Simulation summary

Na-In-Pb compound NaInPb6 (space group P-6m2, No. 187)
functional: r2SCAN meta-GGA
enthalpy of formation: -0.06 eV per atom

ordered Hf0.5Ti0.5Cl2 (space group Pmmn, No. 59)
functional: r2SCAN+D4
enthalpy of formation: -1.85 eV per atom

Sr-Pd-Ga compound SrPd3Ga2 (space group P6/mmm, No. 191)
functional: r2SCAN meta-GGA
enthalpy of formation: -0.81 eV per atom

HfN (space group P63/mmc)
functional: r2SCAN meta-GGA
enthalpy of formation: -1.53 eV per atom
observed: HfN (Fm-3m): formation enthalpy = -373.6 kJ/mol (298.15 K)

Ho2MgTiO6 (holmium magnesium titanium oxide) (space group P21/m, No. 11)
functional: r2SCAN meta-GGA
enthalpy of formation: -3.61 eV per atom

Ca-Ni-Cu-Zn compound CaNiCu2Zn2 (space group Amm2, No. 38)
functional: r2SCAN meta-GGA
enthalpy of formation: -0.22 eV per atom

Pd2Be2Ge (space group I4/mmm)
functional: r2SCAN meta-GGA
enthalpy of formation: -0.22 eV per atom

KAgSc2O4 (space group P-3m1)
functional: r2SCAN+rVV10
enthalpy of formation: -2.81 eV per atom